Relaxed structures from a DFT study of Se on Ge's site at the perfect screw dislocation in Ge (Fd-3m)

They can include metastable forms and reference structures, such as a clean host or a free molecule. Learned potentials proposed many of the starting structures, and made any amorphous part.

The defect in the dipole's cell (Ge575Se), relaxed in r2SCAN:
576
Lattice="21.2816 -19.7002 2.0054 20.7081 19.7002 -2.014 0 0 16.0607" pbc="T T T"
Ge 30.177 10.257 -0.994
Ge 27.849 9.469 -0.77
Ge 13.867 6.91 -0.672
Ge 13.867 9.372 -0.747
Ge 25.541 6.183 -0.562
Ge 16.185 10.213 -0.593
Ge 23.18 10.284 -0.566
Ge 16.177 12.676 -0.559
Ge 25.486 13.59 -0.602
Ge 18.562 6.139 -0.495
Ge 20.877 6.982 -0.482
Ge 20.861 9.442 -0.526
Ge 23.166 12.746 -0.511
Ge 18.494 13.512 -0.473
Ge 18.599 3.681 -0.349
Ge 18.462 15.971 -0.333
Ge 20.769 16.823 -0.306
Ge 14.199 -0.472 0.047
Ge 28.213 -0.365 0.03
Ge 16.459 0.38 -0.039
Ge 40.769 0.405 0.015
Ge 20.687 19.279 -0.044
Ge 5.828 0.469 0.092
Ge 33.419 0.366 0.213
Ge 25.78 -3.654 0.398
Ge 14.121 -2.935 0.373
Ge 5.711 2.918 0.378
Ge 36.061 3.647 0.442
Ge 30.6 0.538 0.49
Ge 28.112 -2.812 0.551
Ge 33.737 2.815 0.636
Ge 8.047 3.666 0.63
Ge 11.84 -3.871 0.671
Ge 8.047 6.147 0.728
Ge 30.456 -6.964 0.85
Ge 11.829 -6.29 0.753
Ge 31.362 6.984 0.895
Ge 10.36 9.421 0.992
Ge 31.363 9.443 0.964
Ge 9.474 -6.982 1.091
Ge 32.745 -6.057 1.145
Ge 10.363 6.952 1.08
Ge 32.736 -3.513 1.209
Ge 29.019 6.256 1.214
Ge 12.686 10.232 1.194
Ge 29.022 3.826 1.288
Ge 26.681 10.289 1.285
Ge 7.061 -2.775 1.444
Ge 12.759 2.797 1.399
Ge 15.057 6.105 1.381
Ge 17.363 9.404 1.43
Ge 24.356 9.468 1.423
Ge 26.675 12.758 1.351
Ge 14.999 13.508 1.428
Ge 15.079 3.644 1.54
Ge 22.053 6.167 1.532
Ge 17.376 6.944 1.483
Ge 24.37 7.007 1.453
Ge 19.681 10.244 1.48
Ge 19.666 12.703 1.526
Ge 21.98 13.546 1.52
Ge 4.745 -3.642 1.569
Ge 35.094 -2.858 1.578
Ge 26.744 2.905 1.586
Ge 10.758 -0.565 1.678
Ge 19.777 2.859 1.694
Ge 22.086 3.706 1.667
Ge 21.943 16.003 1.668
Ge 26.786 0.437 1.875
Ge 17.558 -0.45 2.028
Ge 24.486 -0.398 1.964
Ge 34.966 -0.409 1.968
Ge 2.269 0.436 1.997
Ge 12.978 0.37 1.962
Ge 19.863 0.405 1.97
Ge 37.297 0.405 2.03
Ge 6.969 -0.342 2.121
Ge 20.025 -16.839 2.291
Ge 22.335 -15.987 2.306
Ge 22.254 -3.693 2.294
Ge 17.605 -2.906 2.272
Ge 24.566 -2.845 2.334
Ge 22.316 -13.528 2.439
Ge 19.963 -6.995 2.437
Ge 22.278 -6.152 2.443
Ge 15.296 -3.749 2.381
Ge 37.26 2.849 2.388
Ge 4.538 3.736 2.39
Ge 17.656 -12.756 2.492
Ge 24.633 -12.688 2.511
Ge 17.651 -10.295 2.536
Ge 24.634 -10.227 2.541
Ge 19.97 -9.456 2.487
Ge 15.306 -6.205 2.525
Ge 15.332 -13.587 2.593
Ge 26.96 -6.924 2.61
Ge 10.626 -2.889 2.618
Ge 12.99 -9.486 2.746
Ge 26.952 -9.383 2.678
Ge 12.992 -7.037 2.748
Ge 29.328 -3.654 2.674
Ge 32.543 3.704 2.723
Ge 29.298 -6.127 2.803
Ge 9.202 3.003 2.764
Ge 32.544 6.158 2.845
Ge 30.177 10.274 3.028
Ge 9.1 0.594 3.051
Ge 30.149 0.632 3.092
Ge 33.958 -6.996 3.168
Ge 8.299 -6.126 3.17
Ge 11.552 6.111 3.158
Ge 8.313 -3.652 3.289
Ge 31.626 -2.832 3.318
Ge 30.2 3.046 3.263
Ge 11.557 3.64 3.308
Ge 13.875 6.936 3.337
Ge 27.854 7.021 3.279
Ge 13.864 9.404 3.255
Ge 27.848 9.481 3.271
Ge 16.188 10.22 3.417
Ge 23.175 10.276 3.446
Ge 16.174 12.681 3.447
Ge 25.481 13.576 3.401
Ge 18.553 6.133 3.517
Ge 25.536 6.195 3.458
Ge 20.871 6.975 3.528
Ge 20.856 9.436 3.487
Ge 23.161 12.737 3.501
Ge 18.491 13.518 3.54
Ge 36.263 -3.731 3.577
Ge 3.539 -2.839 3.638
Ge 16.274 2.82 3.609
Ge 25.559 3.735 3.581
Ge 38.576 -2.9 3.697
Ge 23.254 2.891 3.697
Ge 18.588 3.672 3.661
Ge 18.465 15.978 3.683
Ge 20.771 16.826 3.714
Ge 28.001 -0.331 3.914
Ge 3.368 -0.395 3.992
Ge 21.042 -0.418 3.997
Ge 38.522 -0.444 3.973
Ge 16.324 0.374 3.982
Ge 23.336 0.436 3.951
Ge 40.825 0.406 4.014
Ge 20.691 19.279 4.005
Ge 14.002 -0.487 4.096
Ge 33.988 0.393 4.111
Ge 5.629 0.455 4.07
Ge 23.512 -16.81 4.285
Ge 18.865 -16.015 4.339
Ge 18.775 -3.725 4.296
Ge 21.082 -2.873 4.267
Ge 18.797 -6.183 4.438
Ge 25.759 -3.642 4.409
Ge 14.118 -2.934 4.386
Ge 31.783 -0.553 4.405
Ge 5.708 2.917 4.393
Ge 18.836 -13.557 4.475
Ge 25.805 -13.507 4.52
Ge 21.152 -12.716 4.458
Ge 21.144 -10.256 4.496
Ge 23.463 -9.417 4.533
Ge 16.482 -7.02 4.52
Ge 23.458 -6.954 4.477
Ge 28.075 -2.779 4.522
Ge 36.069 3.662 4.46
Ge 14.169 -12.764 4.65
Ge 16.485 -9.478 4.56
Ge 25.777 -6.11 4.57
Ge 11.783 -3.681 4.647
Ge 33.75 2.824 4.615
Ge 28.128 -12.693 4.69
Ge 14.169 -10.313 4.706
Ge 28.13 -10.236 4.7
Ge 7.989 3.853 4.684
Ge 11.783 -6.16 4.755
Ge 8 6.271 4.757
Ge 30.469 -6.994 4.872
Ge 31.352 6.98 4.913
Ge 30.459 -9.454 4.95
Ge 10.365 9.415 5.008
Ge 31.356 9.441 4.98
Ge 9.467 -6.96 5.118
Ge 10.357 6.957 5.088
Ge 32.82 -6.288 5.189
Ge 32.84 -3.865 5.24
Ge 12.7 10.185 5.246
Ge 29.032 6.189 5.258
Ge 26.663 10.313 5.303
Ge 7.068 -2.816 5.428
Ge 12.77 2.76 5.446
Ge 29.024 3.724 5.358
Ge 15.053 6.096 5.394
Ge 17.36 9.405 5.446
Ge 24.348 9.47 5.44
Ge 26.658 12.77 5.372
Ge 22.044 6.169 5.547
Ge 17.375 6.94 5.501
Ge 24.358 7.009 5.471
Ge 19.682 10.243 5.495
Ge 19.664 12.706 5.541
Ge 15.015 13.479 5.459
Ge 21.983 13.548 5.536
Ge 4.748 -3.663 5.572
Ge 35.11 -2.927 5.604
Ge 26.709 2.922 5.607
Ge 15.088 3.627 5.56
Ge 9.065 0.546 5.695
Ge 19.767 2.86 5.705
Ge 22.075 3.71 5.682
Ge 21.946 16.009 5.687
Ge 26.8 0.469 5.892
Ge 17.558 -0.451 5.991
Ge 35.187 -0.471 6.012
Ge 6.844 -0.39 5.989
Ge 24.497 -0.39 5.994
Ge 19.848 0.405 5.953
Ge 12.863 0.327 6.126
Ge 2.282 0.433 6.067
Ge 37.441 0.382 6.052
Ge 20.043 -16.84 6.303
Ge 22.35 -15.995 6.319
Ge 22.251 -3.69 6.312
Ge 17.595 -2.906 6.278
Ge 15.29 -3.754 6.4
Ge 24.561 -2.839 6.354
Ge 37.276 2.828 6.389
Ge 4.537 3.733 6.404
Ge 22.325 -13.535 6.453
Ge 17.662 -12.747 6.508
Ge 24.641 -12.697 6.526
Ge 19.972 -9.45 6.504
Ge 19.963 -6.992 6.456
Ge 15.305 -6.21 6.532
Ge 22.278 -6.15 6.46
Ge 15.343 -13.58 6.617
Ge 17.654 -10.288 6.553
Ge 24.632 -10.238 6.555
Ge 26.948 -6.963 6.615
Ge 29.266 -3.682 6.648
Ge 9.2 2.869 6.631
Ge 12.981 -9.482 6.732
Ge 26.957 -9.428 6.685
Ge 12.982 -7.024 6.712
Ge 32.51 3.65 6.737
Ge 29.272 -6.151 6.803
Ge 10.629 -3.017 6.782
Ge 32.525 6.124 6.85
Ge 31.731 -0.635 6.989
Ge 30.172 10.267 7.043
Ge 10.73 -0.608 7.064
Ge 33.991 -7.069 7.242
Ge 8.278 -6.121 7.196
Ge 31.62 -3.053 7.168
Ge 11.531 6.101 7.168
Ge 8.275 -3.653 7.338
Ge 11.514 3.629 7.293
Ge 27.833 7.047 7.268
Ge 13.873 9.355 7.285
Ge 27.838 9.494 7.27
Ge 30.186 2.907 7.356
Ge 13.87 6.898 7.359
Ge 16.186 10.207 7.442
Ge 25.486 13.586 7.431
Ge 18.562 6.139 7.536
Ge 25.526 6.198 7.473
Ge 20.86 9.441 7.506
Ge 23.179 10.282 7.467
Ge 16.177 12.67 7.481
Ge 23.164 12.745 7.521
Ge 36.287 -3.763 7.596
Ge 3.554 -2.845 7.649
Ge 16.293 2.83 7.638
Ge 25.542 3.741 7.611
Ge 20.879 6.98 7.55
Ge 18.491 13.509 7.564
Ge 38.586 -2.911 7.725
Ge 23.237 2.893 7.713
Ge 18.602 3.681 7.685
Ge 18.457 15.969 7.713
Ge 20.763 16.821 7.736
Ge 38.542 -0.46 8.033
Ge 3.495 -0.398 8.029
Ge 20.987 -0.42 8.007
Ge 27.812 -0.399 8.001
Ge 33.838 0.318 7.955
Ge 16.469 0.384 7.993
Ge 23.284 0.435 7.954
Ge 20.669 19.273 8.022
Ge 14.206 -0.47 8.078
Ge 40.815 0.404 8.055
Ge 5.819 0.465 8.128
Ge 30.013 0.572 8.211
Ge 23.51 -16.81 8.313
Ge 18.871 -16.018 8.348
Ge 18.76 -3.723 8.309
Ge 21.066 -2.876 8.279
Ge 25.741 -3.674 8.42
Ge 14.124 -2.933 8.404
Ge 5.706 2.913 8.41
Ge 18.84 -13.561 8.486
Ge 25.806 -13.51 8.545
Ge 21.154 -12.721 8.469
Ge 21.143 -10.264 8.509
Ge 23.459 -9.426 8.546
Ge 16.469 -7.024 8.537
Ge 23.449 -6.967 8.491
Ge 18.784 -6.183 8.452
Ge 28.055 -2.829 8.546
Ge 36.068 3.629 8.454
Ge 16.475 -9.484 8.576
Ge 25.767 -6.136 8.578
Ge 33.753 2.763 8.585
Ge 14.149 -12.765 8.662
Ge 14.148 -10.297 8.718
Ge 28.122 -10.228 8.745
Ge 11.842 -3.868 8.703
Ge 8.043 3.659 8.661
Ge 28.121 -12.679 8.757
Ge 11.829 -6.287 8.785
Ge 8.042 6.137 8.758
Ge 30.458 -6.999 8.876
Ge 31.354 6.979 8.925
Ge 30.46 -9.461 8.964
Ge 10.356 9.402 9.024
Ge 31.361 9.441 8.994
Ge 9.474 -6.974 9.125
Ge 10.359 6.937 9.112
Ge 32.794 -6.25 9.196
Ge 32.821 -3.802 9.218
Ge 12.693 10.174 9.249
Ge 28.998 3.857 9.331
Ge 29.004 6.278 9.253
Ge 26.68 10.291 9.331
Ge 12.76 2.798 9.431
Ge 15.056 6.108 9.42
Ge 26.675 12.76 9.389
Ge 7.059 -2.776 9.477
Ge 17.377 6.942 9.518
Ge 24.368 7.009 9.496
Ge 17.363 9.401 9.467
Ge 24.354 9.47 9.46
Ge 19.681 10.242 9.514
Ge 14.994 13.485 9.479
Ge 4.744 -3.645 9.603
Ge 35.106 -2.948 9.604
Ge 26.72 2.915 9.615
Ge 15.08 3.646 9.576
Ge 22.052 6.166 9.57
Ge 19.664 12.701 9.563
Ge 21.979 13.544 9.555
Ge 10.76 -0.563 9.707
Ge 19.778 2.858 9.733
Ge 22.087 3.705 9.714
Ge 21.94 16.002 9.706
Ge 26.644 0.451 9.948
Ge 35.012 -0.497 9.952
Ge 24.386 -0.4 10.02
Ge 2.255 0.43 10.049
Ge 12.981 0.372 9.993
Ge 19.867 0.405 10.02
Ge 37.312 0.371 10.043
Ge 17.56 -0.449 10.069
Ge 6.967 -0.343 10.154
Ge 20.035 -16.841 10.323
Ge 22.34 -15.989 10.339
Ge 22.234 -3.703 10.321
Ge 17.606 -2.907 10.307
Ge 15.296 -3.75 10.414
Ge 24.536 -2.85 10.357
Ge 37.248 2.823 10.409
Ge 4.533 3.729 10.425
Ge 22.317 -13.532 10.47
Ge 17.655 -12.763 10.518
Ge 24.631 -12.696 10.541
Ge 19.965 -9.462 10.516
Ge 19.955 -7.002 10.467
Ge 22.268 -6.161 10.471
Ge 15.334 -13.602 10.615
Ge 17.647 -10.302 10.565
Ge 24.627 -10.237 10.57
Ge 26.943 -6.947 10.632
Ge 15.306 -6.207 10.557
Ge 10.627 -2.887 10.649
Ge 26.944 -9.401 10.704
Ge 29.276 -3.694 10.666
Ge 32.556 3.648 10.709
Ge 12.988 -9.489 10.777
Ge 12.992 -7.038 10.779
Ge 29.277 -6.161 10.815
Ge 30.074 0.583 10.761
Ge 9.2 3.003 10.795
Ge 32.547 6.118 10.852
Ge 9.101 0.594 11.082
Ge 30.179 10.272 11.059
Ge 33.974 -7.077 11.235
Ge 8.299 -6.123 11.203
Ge 31.636 -3.046 11.174
Ge 30.223 2.968 11.232
Ge 11.551 6.109 11.193
Ge 8.315 -3.65 11.321
Ge 11.555 3.639 11.341
Ge 27.865 7.004 11.334
Ge 13.862 9.399 11.316
Ge 27.854 9.471 11.315
Ge 13.874 6.932 11.386
Ge 25.482 13.577 11.436
Ge 25.542 6.191 11.5
Ge 20.857 9.434 11.52
Ge 16.188 10.215 11.457
Ge 23.175 10.276 11.482
Ge 16.173 12.675 11.493
Ge 23.163 12.736 11.534
Ge 36.245 -3.751 11.634
Ge 16.274 2.82 11.645
Ge 25.578 3.731 11.634
Ge 18.554 6.131 11.552
Ge 20.871 6.975 11.564
Ge 18.488 13.517 11.577
Ge 38.552 -2.909 11.745
Ge 3.537 -2.841 11.673
Ge 23.269 2.888 11.744
Ge 18.589 3.671 11.698
Ge 18.453 15.978 11.724
Ge 20.761 16.825 11.749
Ge 31.823 -0.695 11.802
Ge 28.014 -0.358 11.88
Ge 3.369 -0.398 12.032
Ge 16.324 0.374 12.019
Ge 23.346 0.434 12.041
Ge 20.67 19.278 12.042
Ge 14.002 -0.487 12.13
Ge 38.418 -0.459 12.061
Ge 21.048 -0.419 12.061
Ge 33.968 0.378 12.082
Ge 40.752 0.392 12.079
Ge 5.629 0.456 12.107
Ge 23.506 -16.816 12.322
Ge 18.778 -3.728 12.331
Ge 21.087 -2.875 12.306
Ge 18.853 -16.03 12.365
Ge 25.738 -3.66 12.416
Ge 14.119 -2.935 12.419
Ge 5.708 2.918 12.427
Ge 18.829 -13.569 12.503
Ge 21.145 -12.726 12.488
Ge 21.137 -10.265 12.526
Ge 23.447 -6.966 12.504
Ge 18.797 -6.186 12.47
Ge 28.049 -2.805 12.528
Ge 36.058 3.646 12.483
Ge 25.798 -13.515 12.553
Ge 16.482 -9.484 12.589
Ge 23.455 -9.427 12.562
Ge 16.481 -7.025 12.551
Ge 25.764 -6.126 12.592
Ge 33.736 2.815 12.635
Ge 14.166 -12.78 12.67
Ge 28.122 -12.704 12.721
Ge 14.167 -10.325 12.733
Ge 28.119 -10.249 12.729
Ge 11.783 -3.681 12.678
Ge 7.989 3.855 12.717
Ge 11.784 -6.16 12.785
Ge 8 6.274 12.79
Ge 30.44 -7.016 12.897
Ge 31.368 6.959 12.929
Ge 30.449 -9.471 12.977
Ge 10.36 9.424 13.042
Ge 31.361 9.426 13.002
Ge 9.468 -6.962 13.149
Ge 10.356 6.963 13.122
Ge 32.789 -6.318 13.214
Ge 32.804 -3.898 13.209
Ge 29.072 6.113 13.285
Ge 12.683 10.225 13.293
Ge 26.666 10.309 13.337
Ge 29.109 3.612 13.396
Ge 15.054 6.092 13.433
Ge 26.66 12.767 13.404
Ge 7.071 -2.816 13.458
Ge 12.769 2.759 13.479
Ge 17.374 6.938 13.533
Ge 24.363 7.006 13.507
Ge 17.363 9.401 13.48
Ge 24.351 9.467 13.473
Ge 19.683 10.243 13.526
Ge 15.001 13.497 13.492
Ge 4.752 -3.663 13.605
Ge 35.04 -2.925 13.643
Ge 26.765 2.891 13.643
Ge 15.086 3.624 13.595
Ge 22.047 6.168 13.581
Ge 19.669 12.704 13.571
Ge 21.986 13.549 13.566
Ge 9.069 0.547 13.724
Ge 19.773 2.858 13.74
Ge 22.082 3.709 13.719
Ge 21.951 16.01 13.713
Ge 17.558 -0.454 14.03
Ge 6.851 -0.389 14.019
Ge 19.847 0.404 14.002
Ge 26.987 0.451 13.977
Se 30.892 -0.794 14.051
Ge 24.619 -0.386 14.054
Ge 37.209 0.349 14.146
Ge 2.269 0.434 14.1
Ge 34.848 -0.488 14.169
Ge 12.859 0.326 14.157
Ge 20.018 -16.852 14.34
Ge 22.272 -3.685 14.346
Ge 17.599 -2.908 14.311
Ge 22.331 -16.007 14.352
Ge 15.291 -3.755 14.431
Ge 24.592 -2.837 14.389
Ge 37.226 2.81 14.436
Ge 4.535 3.736 14.436
Ge 22.312 -13.547 14.485
Ge 17.656 -12.754 14.535
Ge 19.971 -9.452 14.535
Ge 19.968 -6.991 14.488
Ge 22.286 -6.147 14.492
Ge 15.338 -13.59 14.641
Ge 24.629 -12.709 14.558
Ge 17.653 -10.292 14.582
Ge 24.618 -10.253 14.586
Ge 26.918 -6.99 14.642
Ge 15.306 -6.212 14.562
Ge 26.942 -9.448 14.714
Ge 12.983 -7.028 14.741
Ge 29.166 -3.751 14.658
Ge 9.202 2.871 14.661
Ge 12.983 -9.488 14.759
Ge 29.236 -6.2 14.835
Ge 10.628 -3.018 14.812
Ge 32.554 3.685 14.787
Ge 32.548 6.147 14.878
Ge 31.479 -2.992 15.012
Ge 10.728 -0.609 15.095
Ge 8.279 -6.123 15.226
Ge 11.531 6.106 15.199
Ge 33.959 -7.009 15.296
Ge 11.515 3.633 15.324
Ge 27.856 7.012 15.283
Ge 8.276 -3.654 15.368
Ge 30.299 2.825 15.439
Ge 36.247 -3.743 15.634
Ge 25.573 3.723 15.635
Ge 3.558 -2.841 15.676
Ge 16.293 2.825 15.667
Ge 23.261 2.887 15.74
Ge 38.558 -2.905 15.757
Ge 3.506 -0.393 16.049
Ge 21.024 -0.419 16.037
Ge 23.34 0.43 15.983
Ge 38.471 -0.451 16.06
Ge 23.506 -16.809 16.343
Ge 18.772 -3.72 16.34
Ge 21.082 -2.873 16.312
Ge 18.838 -16.037 16.382
Ge 18.823 -13.573 16.518
Ge 21.142 -12.728 16.5
Ge 21.14 -10.265 16.54
Ge 23.459 -6.959 16.524
Ge 18.791 -6.179 16.483
Ge 25.807 -13.505 16.577
Ge 16.482 -9.476 16.605
Ge 23.46 -9.423 16.578
Ge 16.475 -7.019 16.567
Ge 25.782 -6.123 16.613
Ge 14.165 -12.75 16.69
Ge 14.156 -10.287 16.747
Ge 28.123 -12.668 16.789
Ge 28.126 -10.213 16.777
Ge 30.466 -9.435 16.998
